Relaxed structures from a DFT study of interstitial Be at the 90° Shockley partial in Si (Fd-3m)

They can include metastable forms and reference structures, such as a clean host or a free molecule. Learned potentials proposed many of the starting structures, and made any amorphous part.

The defect in the dipole's cell (BeSi576, charge +2), relaxed in r2SCAN:
577
Lattice="18.8602 -18.9094 0.0129 21.0645 18.9094 -0.0214 0 0 15.3992" pbc="T T T"
Si 19.651 -16.151 0.017
Si 21.838 -15.347 0.02
Si 21.743 -12.99 0.013
Si 17.312 -12.191 0.015
Si 23.928 -12.162 0.012
Si 10.552 -9.856 0.018
Si 17.268 -9.828 0.012
Si 23.899 -9.821 0.008
Si 19.494 -9.048 0.011
Si 19.52 -6.688 0.011
Si 26.12 -6.705 0
Si 8.261 -5.884 0.01
Si 15.072 -5.894 0.005
Si 21.748 -5.901 0.008
Si 28.334 -5.946 0.021
Si 28.358 -3.604 0.027
Si 15.169 -3.528 0.004
Si 21.849 -3.542 0.008
Si 3.687 -2.759 0.02
Si 17.442 -2.755 0.004
Si 24.084 -2.754 -0.001
Si 17.737 -0.405 0.013
Si 1.095 0.397 0.027
Si 19.975 0.399 -0.006
Si 20.255 2.749 0.006
Si 7.343 2.79 0.001
Si 13.744 2.895 0.017
Si 29.304 3.444 0.035
Si 22.504 3.544 0.005
Si 15.953 3.605 0.007
Si 36.279 3.574 0.003
Si 29.351 5.837 0.022
Si 16.015 5.941 0.01
Si 22.614 5.902 0.004
Si 31.599 6.648 -0.014
Si 18.225 6.711 0.004
Si 24.857 6.679 0.006
Si 24.892 9.046 0.003
Si 11.644 9.061 -0.01
Si 18.249 9.057 0.006
Si 13.85 9.823 0.025
Si 20.458 9.844 -0.002
Si 27.126 9.83 0.014
Si 20.429 12.198 -0.005
Si 27.105 12.205 0.002
Si 16.02 12.938 -0.006
Si 22.636 12.991 -0.004
Si 22.545 15.35 -0.007
Si 18.12 16.119 -0.007
Si 30.576 -2.89 0.145
Si 3.359 -0.4 0.08
Si 7.633 0.427 0.072
Si 13.826 12.157 0.057
Si 13.349 0.613 0.263
Si 31.036 -0.632 0.612
Si 11.136 0.616 1.255
Si 33.235 -0.686 1.611
Si 11.721 -3.423 1.806
Be 33.726 1.458 1.846
Si 10.579 2.867 1.76
Si 16.345 -16.147 1.945
Si 18.546 -15.34 1.946
Si 18.432 -12.985 1.939
Si 25.027 -12.959 1.923
Si 13.931 -12.241 1.938
Si 20.64 -12.196 1.937
Si 13.898 -9.848 1.93
Si 20.6 -9.84 1.933
Si 27.188 -9.82 1.907
Si 16.141 -9.058 1.94
Si 29.407 -9.099 1.927
Si 9.428 -9.039 1.943
Si 22.808 -9.043 1.935
Si 29.397 -6.778 1.934
Si 16.168 -6.681 1.942
Si 22.832 -6.693 1.932
Si 9.437 -6.634 1.931
Si 18.416 -5.905 1.938
Si 25.048 -5.914 1.926
Si 11.688 -5.823 1.87
Si 25.13 -3.563 1.928
Si 4.839 -3.536 1.95
Si 18.517 -3.542 1.94
Si 33.753 -2.952 1.949
Si 20.767 -2.751 1.93
Si 14.058 -2.7 1.908
Si 21.041 -0.4 1.913
Si 27.586 -0.438 1.881
Si 23.313 0.39 1.862
Si 37.743 0.405 1.916
Si 23.61 2.739 1.918
Si 4.081 2.76 1.935
Si 16.965 2.756 1.937
Si 32.655 3.44 1.945
Si 19.191 3.547 1.933
Si 25.901 3.493 1.915
Si 6.232 3.608 1.905
Si 12.713 3.729 1.921
Si 19.296 5.903 1.93
Si 25.981 5.869 1.921
Si 32.742 5.87 1.918
Si 12.735 6.037 1.931
Si 14.95 6.738 1.935
Si 21.52 6.697 1.928
Si 8.346 6.767 1.862
Si 28.264 9.033 1.938
Si 14.954 9.066 1.946
Si 21.556 9.056 1.927
Si 17.153 9.845 1.931
Si 23.781 9.845 1.926
Si 17.122 12.19 1.93
Si 23.759 12.209 1.924
Si 19.318 12.975 1.923
Si 25.982 13.008 1.927
Si 19.229 15.322 1.914
Si 21.41 16.137 1.917
Si 21.109 18.497 1.927
Si 31.594 -6.018 2.021
Si 27.347 -2.795 1.959
Si 7.061 -2.707 1.957
Si 14.529 -0.372 2.01
Si 4.485 0.413 2.002
Si 16.747 0.402 1.961
Si 30.312 2.633 2.03
Si 28.24 6.635 1.96
Si 31.553 -3.689 2.093
Si 6.797 -0.34 2.108
Si 29.783 0.324 2.329
Si 11.235 -0.342 3.462
Si 34.328 0.269 3.71
Si 9.471 3.683 3.696
Si 26.091 -9.072 3.84
Si 12.779 -9.028 3.849
Si 12.794 -6.628 3.825
Si 24.07 -2.762 3.849
Si 10.661 -2.649 3.754
Si 24.283 -0.408 3.824
Si 36.641 -0.45 3.786
Si 26.5 0.367 3.778
Si 13.685 2.783 3.827
Si 22.518 3.541 3.845
Si 36.248 3.543 3.839
Si 22.625 5.904 3.848
Si 9.452 6.007 3.765
Si 24.871 6.684 3.844
Si 24.909 9.06 3.846
Si 27.148 12.253 3.847
Si 22.626 12.981 3.848
Si 22.528 15.337 3.843
Si 18.138 16.118 3.843
Si 19.658 -16.147 3.873
Si 21.842 -15.34 3.871
Si 15.078 -13 3.866
Si 21.74 -12.991 3.864
Si 17.303 -12.209 3.863
Si 23.932 -12.194 3.858
Si 10.55 -9.864 3.86
Si 23.891 -9.852 3.856
Si 17.267 -9.844 3.86
Si 19.492 -9.059 3.859
Si 19.521 -6.699 3.857
Si 26.09 -6.745 3.851
Si 28.305 -6.046 3.855
Si 15.056 -5.868 3.864
Si 21.745 -5.905 3.856
Si 8.324 -5.804 3.865
Si 28.321 -3.739 3.865
Si 21.844 -3.55 3.852
Si 34.835 -3.612 3.907
Si 15.128 -3.491 3.87
Si 8.314 -3.389 3.855
Si 3.662 -2.768 3.866
Si 17.421 -2.742 3.867
Si 3.345 -0.408 3.873
Si 17.721 -0.392 3.922
Si 1.115 0.405 3.852
Si 13.431 0.425 3.901
Si 19.992 0.397 3.872
Si 20.268 2.749 3.855
Si 26.962 2.695 3.877
Si 34.02 2.725 3.856
Si 7.297 2.892 3.857
Si 15.901 3.554 3.857
Si 29.345 5.825 3.913
Si 15.993 5.906 3.859
Si 31.599 6.636 3.864
Si 18.207 6.688 3.853
Si 11.644 6.772 3.852
Si 18.238 9.039 3.852
Si 11.639 9.092 3.86
Si 13.857 9.814 3.878
Si 20.447 9.834 3.853
Si 27.148 9.861 3.856
Si 13.841 12.138 3.912
Si 20.42 12.189 3.852
Si 16.022 12.949 3.865
Si 30.454 -2.874 4.03
Si 29.295 3.429 3.992
Si 7.706 0.602 4.125
Si 29.893 -0.628 4.533
Si 9.909 0.606 5.125
Si 27.68 -0.618 5.524
Si 10.447 2.85 5.628
Si 11.711 -3.433 5.739
Si 33.389 -0.419 5.737
Si 37.714 0.396 5.724
Si 8.36 6.748 5.715
Si 21.118 18.504 5.747
Si 16.314 -16.157 5.799
Si 18.521 -15.353 5.795
Si 18.421 -12.995 5.794
Si 25.026 -12.944 5.797
Si 13.945 -12.204 5.788
Si 20.63 -12.206 5.79
Si 20.59 -9.851 5.787
Si 13.917 -9.827 5.772
Si 27.195 -9.829 5.76
Si 22.798 -9.06 5.78
Si 29.402 -9.067 5.795
Si 9.428 -9.049 5.79
Si 16.153 -9.047 5.783
Si 16.181 -6.679 5.778
Si 22.815 -6.714 5.782
Si 29.397 -6.744 5.803
Si 9.436 -6.646 5.785
Si 31.603 -6.003 5.845
Si 18.426 -5.905 5.781
Si 25.026 -5.946 5.776
Si 11.682 -5.831 5.764
Si 4.823 -3.553 5.782
Si 25.082 -3.611 5.778
Si 18.53 -3.546 5.779
Si 27.292 -2.901 5.77
Si 20.779 -2.751 5.779
Si 33.703 -2.789 5.792
Si 7.031 -2.71 5.772
Si 14.018 -2.695 5.818
Si 21.058 -0.402 5.79
Si 4.323 0.408 5.825
Si 16.588 0.408 5.845
Si 23.296 0.403 5.772
Si 4.084 2.772 5.785
Si 16.953 2.75 5.784
Si 23.591 2.752 5.78
Si 19.186 3.54 5.777
Si 25.863 3.529 5.784
Si 32.824 3.501 5.808
Si 6.24 3.63 5.801
Si 12.659 3.583 5.754
Si 12.704 5.928 5.762
Si 19.293 5.9 5.778
Si 25.967 5.894 5.779
Si 32.79 5.882 5.771
Si 14.916 6.694 5.784
Si 21.521 6.687 5.774
Si 28.222 6.668 5.811
Si 14.937 9.034 5.8
Si 21.556 9.047 5.775
Si 28.257 9.052 5.786
Si 17.144 9.815 5.778
Si 23.781 9.833 5.773
Si 17.124 12.158 5.778
Si 23.754 12.197 5.77
Si 19.312 12.978 5.776
Si 25.974 12.992 5.771
Si 19.232 15.333 5.78
Si 21.416 16.142 5.77
Si 31.576 -3.679 5.898
Si 6.531 -0.376 5.885
Si 14.265 -0.333 5.947
Si 30.604 2.678 5.893
Si 31.204 0.377 6.174
Si 9.816 -0.374 7.31
Si 26.765 0.331 7.538
Si 10.41 -2.682 7.597
Si 24.444 -0.413 7.639
Si 34.527 0.375 7.615
Si 9.466 3.675 7.588
Si 9.443 5.997 7.641
Si 19.647 -16.15 7.722
Si 21.835 -15.347 7.721
Si 15.078 -12.991 7.717
Si 21.743 -12.99 7.715
Si 17.299 -12.198 7.718
Si 23.927 -12.161 7.712
Si 10.552 -9.866 7.714
Si 17.265 -9.833 7.713
Si 23.9 -9.82 7.708
Si 12.786 -9.051 7.698
Si 19.491 -9.05 7.712
Si 26.108 -9.04 7.685
Si 12.816 -6.665 7.675
Si 19.519 -6.69 7.711
Si 26.125 -6.701 7.7
Si 8.261 -5.886 7.71
Si 15.071 -5.895 7.705
Si 21.747 -5.902 7.708
Si 28.338 -5.936 7.722
Si 28.379 -3.591 7.73
Si 34.811 -3.63 7.692
Si 8.188 -3.512 7.699
Si 15.168 -3.529 7.704
Si 21.849 -3.543 7.708
Si 3.686 -2.759 7.722
Si 17.441 -2.755 7.704
Si 24.083 -2.755 7.7
Si 17.737 -0.406 7.713
Si 36.731 -0.419 7.67
Si 1.088 0.397 7.736
Si 19.975 0.399 7.695
Si 20.255 2.749 7.706
Si 27.012 2.691 7.668
Si 34.023 2.706 7.72
Si 7.342 2.789 7.702
Si 13.744 2.895 7.716
Si 22.504 3.544 7.706
Si 15.953 3.606 7.707
Si 36.229 3.555 7.706
Si 29.357 5.833 7.721
Si 16.015 5.941 7.709
Si 22.615 5.902 7.704
Si 31.606 6.64 7.698
Si 11.647 6.738 7.682
Si 18.225 6.712 7.704
Si 24.859 6.679 7.707
Si 24.892 9.045 7.704
Si 11.644 9.06 7.69
Si 18.248 9.059 7.707
Si 13.849 9.822 7.725
Si 20.457 9.845 7.701
Si 27.127 9.829 7.714
Si 20.427 12.2 7.701
Si 27.105 12.204 7.702
Si 16.019 12.942 7.69
Si 22.635 12.992 7.697
Si 22.544 15.35 7.698
Si 18.11 16.128 7.694
Si 3.353 -0.401 7.783
Si 7.632 0.427 7.773
Si 29.315 3.438 7.753
Si 13.827 12.155 7.758
Si 30.592 -2.858 7.856
Si 13.35 0.612 7.963
Si 31.13 -0.616 8.358
Si 11.137 0.616 8.954
Si 33.332 -0.611 9.363
Si 11.721 -3.424 9.506
Si 10.579 2.867 9.46
Si 16.328 -16.146 9.643
Si 18.529 -15.342 9.645
Si 18.428 -12.986 9.638
Si 25.027 -12.96 9.623
Si 13.899 -12.251 9.637
Si 20.635 -12.196 9.637
Si 13.896 -9.858 9.629
Si 20.6 -9.84 9.633
Si 27.187 -9.822 9.606
Si 16.135 -9.059 9.639
Si 29.405 -9.099 9.625
Si 9.431 -9.044 9.641
Si 22.808 -9.042 9.634
Si 29.399 -6.78 9.631
Si 16.168 -6.684 9.641
Si 22.833 -6.692 9.632
Si 9.438 -6.638 9.629
Si 18.414 -5.906 9.637
Si 25.049 -5.911 9.625
Si 11.688 -5.823 9.569
Si 25.136 -3.56 9.627
Si 18.516 -3.542 9.64
Si 33.746 -2.897 9.634
Si 20.767 -2.751 9.63
Si 14.058 -2.7 9.608
Si 21.042 -0.4 9.613
Si 27.602 -0.431 9.58
Si 23.313 0.39 9.563
Si 37.711 0.404 9.621
Si 23.613 2.738 9.618
Si 4.08 2.759 9.634
Si 16.965 2.756 9.637
Si 32.723 3.391 9.629
Si 19.19 3.548 9.633
Si 25.904 3.492 9.614
Si 6.231 3.608 9.605
Si 12.713 3.729 9.621
Si 32.724 5.804 9.619
Si 19.295 5.904 9.63
Si 25.984 5.868 9.62
Si 12.736 6.036 9.63
Si 14.95 6.738 9.635
Si 21.52 6.696 9.628
Si 8.345 6.766 9.562
Si 28.266 9.031 9.637
Si 14.954 9.066 9.645
Si 21.557 9.055 9.628
Si 23.781 9.845 9.626
Si 17.151 9.851 9.631
Si 17.117 12.196 9.631
Si 23.759 12.209 9.625
Si 19.312 12.985 9.625
Si 25.981 13.007 9.627
Si 19.218 15.335 9.618
Si 21.401 16.141 9.618
Si 21.083 18.499 9.629
Si 31.591 -6.017 9.72
Si 4.839 -3.536 9.65
Si 27.352 -2.788 9.656
Si 7.061 -2.708 9.657
Si 14.53 -0.372 9.709
Si 4.482 0.413 9.703
Si 16.747 0.402 9.661
Si 30.377 2.646 9.728
Si 28.245 6.633 9.658
Si 31.574 -3.693 9.786
Si 6.795 -0.341 9.808
Si 29.798 0.343 10.01
Si 11.235 -0.342 11.162
Si 34.253 0.338 11.379
Si 9.471 3.682 11.395
Si 26.09 -9.072 11.538
Si 12.777 -9.029 11.545
Si 26.091 -6.745 11.549
Si 12.794 -6.629 11.524
Si 24.071 -2.761 11.546
Si 10.661 -2.649 11.454
Si 24.288 -0.407 11.523
Si 36.565 -0.423 11.489
Si 1.104 0.404 11.548
Si 26.506 0.368 11.473
Si 33.991 2.703 11.521
Si 13.685 2.783 11.527
Si 22.518 3.54 11.544
Si 36.213 3.539 11.535
Si 22.627 5.903 11.547
Si 9.452 6.007 11.464
Si 31.603 6.635 11.549
Si 24.872 6.684 11.543
Si 24.911 9.059 11.545
Si 20.417 12.191 11.549
Si 27.149 12.252 11.547
Si 22.623 12.983 11.547
Si 22.524 15.339 11.541
Si 18.112 16.142 11.54
Si 19.654 -16.147 11.567
Si 21.839 -15.341 11.57
Si 15.07 -13.006 11.554
Si 21.739 -12.991 11.561
Si 17.294 -12.21 11.56
Si 23.931 -12.194 11.557
Si 10.55 -9.869 11.563
Si 23.891 -9.852 11.555
Si 17.266 -9.845 11.558
Si 19.491 -9.059 11.557
Si 19.521 -6.699 11.556
Si 28.306 -6.045 11.552
Si 15.055 -5.868 11.563
Si 21.745 -5.905 11.555
Si 8.325 -5.806 11.563
Si 28.326 -3.739 11.56
Si 21.845 -3.55 11.551
Si 34.818 -3.605 11.587
Si 15.128 -3.491 11.569
Si 8.315 -3.39 11.554
Si 3.66 -2.768 11.565
Si 17.421 -2.742 11.566
Si 3.337 -0.408 11.572
Si 17.721 -0.392 11.621
Si 13.432 0.425 11.601
Si 19.992 0.397 11.571
Si 20.268 2.749 11.554
Si 26.971 2.696 11.574
Si 7.297 2.892 11.556
Si 15.901 3.554 11.557
Si 29.351 5.825 11.613
Si 15.993 5.906 11.559
Si 18.206 6.691 11.553
Si 11.644 6.771 11.551
Si 18.237 9.042 11.552
Si 11.638 9.091 11.558
Si 13.856 9.813 11.577
Si 20.446 9.836 11.552
Si 27.149 9.861 11.554
Si 13.842 12.135 11.607
Si 16.016 12.959 11.567
Si 30.46 -2.877 11.716
Si 29.303 3.428 11.666
Si 7.707 0.602 11.823
Si 29.898 -0.628 12.207
Si 9.91 0.607 12.824
Si 27.689 -0.618 13.217
Si 10.447 2.851 13.327
Si 11.712 -3.433 13.439
Si 33.38 -0.413 13.418
Si 37.699 0.394 13.403
Si 8.36 6.747 13.413
Si 21.108 18.505 13.447
Si 16.315 -16.156 13.473
Si 18.522 -15.352 13.491
Si 18.421 -12.994 13.486
Si 25.026 -12.944 13.495
Si 13.945 -12.201 13.477
Si 20.63 -12.206 13.487
Si 20.59 -9.85 13.485
Si 13.917 -9.825 13.468
Si 27.195 -9.829 13.459
Si 22.798 -9.06 13.479
Si 29.402 -9.068 13.493
Si 9.428 -9.048 13.487
Si 16.154 -9.045 13.48
Si 16.181 -6.678 13.477
Si 22.815 -6.714 13.481
Si 29.396 -6.745 13.499
Si 9.436 -6.645 13.486
Si 31.603 -6.006 13.54
Si 18.426 -5.904 13.48
Si 25.026 -5.946 13.473
Si 11.682 -5.831 13.462
Si 4.823 -3.553 13.48
Si 25.082 -3.611 13.475
Si 18.53 -3.546 13.479
Si 27.291 -2.9 13.461
Si 20.78 -2.751 13.478
Si 33.702 -2.783 13.493
Si 7.032 -2.71 13.47
Si 14.019 -2.695 13.518
Si 21.059 -0.401 13.489
Si 4.324 0.408 13.52
Si 16.588 0.408 13.545
Si 23.297 0.403 13.47
Si 4.084 2.771 13.482
Si 16.953 2.75 13.484
Si 23.592 2.752 13.479
Si 19.186 3.54 13.476
Si 25.863 3.529 13.476
Si 32.814 3.512 13.455
Si 6.24 3.63 13.5
Si 12.659 3.583 13.454
Si 12.704 5.928 13.462
Si 19.293 5.9 13.476
Si 25.967 5.894 13.479
Si 32.787 5.89 13.471
Si 14.916 6.694 13.484
Si 21.521 6.687 13.473
Si 28.222 6.669 13.505
Si 14.937 9.034 13.499
Si 21.556 9.046 13.473
Si 28.257 9.053 13.486
Si 17.143 9.818 13.479
Si 23.781 9.833 13.472
Si 17.122 12.161 13.474
Si 23.754 12.197 13.468
Si 19.309 12.982 13.472
Si 25.974 12.992 13.47
Si 19.224 15.338 13.462
Si 21.411 16.143 13.468
Si 31.576 -3.681 13.588
Si 6.532 -0.376 13.582
Si 14.265 -0.333 13.647
Si 30.598 2.682 13.581
Si 31.194 0.382 13.859
Si 9.817 -0.374 15.009
Si 26.768 0.329 15.232
Si 10.411 -2.682 15.296
Si 24.444 -0.413 15.337
Si 34.549 0.354 15.306
Si 9.467 3.675 15.287
Si 9.443 5.998 15.341
Si 15.089 -12.975 15.405
Si 12.788 -9.049 15.395
Si 26.107 -9.043 15.385
Si 12.816 -6.662 15.374
Si 34.816 -3.63 15.382
Si 8.188 -3.51 15.398
Si 36.763 -0.427 15.377
Si 27.003 2.69 15.365
Si 34.061 2.768 15.358
Si 11.648 6.739 15.382
